{"compound": "Lu4BiO4I", "space_group": "#65", "method": "HSE06", "theoretical least direct gap [eV]": 1.19}
{"compound": "KCdHfF7", "space_group": "Cmcm", "method": "r2SCAN+rVV10", "density [g/cm³]": 4.98, "energy above competing phases [meV/atom]": 29, "cohesive energy [eV/atom]": 4.98}
{"compound": "KAgPdI6", "space_group": "#163", "method": "r2SCAN+rVV10", "density [g/cm³]": 5.29, "energy above competing phases [meV/atom]": 113, "cohesive energy [eV/atom]": 2.34}
{"compound": "ScFe6Co6", "space_group": "C2/m", "method": "r2SCAN", "largest atomic moment [μB]": 3.07, "magnetisation [T]": 2.02, "size of the spin polarisation at Fermi level [%]": 8, "lead of parallel spins over the best other order [meV per magnetic atom]": 84}
{"compound": "LiYBe2F8", "space_group": "#119", "method": "HSE06", "volume [Å³/atom]": 11.2}
{"compound": "Cs2TeF6", "space_group": "#225", "method": "r2SCAN", "bulk modulus [GPa]": 14}
{"compound": "Tl4HfS4", "space_group": "#88", "method": "PBE", "net moment [μB/atom]": 0.00}
{"compound": "MgMoO4", "space_group": "#216", "method": "HSE06", "net moment [μB/atom]": 0.00}